At the PET-MAD-S 1.6 (machine-learned potential) level, hafnium at the titanium position (11-fold site) in Ti2As in P31m, #157 (substituted fraction x = 1/18) shows a ΔE_sub of -0.01 eV.

At the r2SCAN level, zinc at the niobium position in L12 NbRu3 (substituted fraction x = 1/8) shows a ΔE_sub of 1.88 eV.

At the AM05 level, selenium at the sulfur position in Pd3S4 in Fd-3m, #227 (substituted fraction x = 1/32) (remark: doubtful: it includes the strain energy of another functional's geometry) shows a ΔE_sub of 0.24 eV.

According to r2SCAN+D3(BJ)+SOC, platinum at the tin position in D019 Ti3Sn (substituted fraction x = 1/6) has a ΔE_sub of -0.35 eV.

According to SevenNet-0 (machine-learned potential), magnesium at the manganese position in CrMnAs in P4/nmm, #129 (substituted fraction x = 1/8) (remark: doubtful) has a ΔE_sub of -0.20 eV.

According to r2SCAN, arsenic at the tin position (site 6 of 7) in Sn7Ge2Si5 in Imm2, #44 (substituted fraction x = 1/14) has a ΔE_sub of 0.21 eV.

At the HSE06 level, lead at the gallium position (site 2 of 2) in Ga4Al3P7 in Imm2, #44 (substituted fraction x = 1/8) (remark: doubtful: it includes the strain energy of another functional's geometry) shows a ΔE_sub of 2.54 eV.

At the r2SCAN level, ruthenium at the tantalum position (site 1 of 3) in Ta3Nb2C2N3 in P3m1, #156 (substituted fraction x = 1/12) shows a ΔE_sub of 1.22 eV.